DFT results

Task: estimate the r2SCAN result for EuMg(CO3)2 (No. 148).
Answer: average volume per atom 11.4 Å3/atom

Task: estimate the r2SCAN result for Ca2Tb3GaSi2 (No. 63).
Answer: average volume per atom 26.1 Å3/atom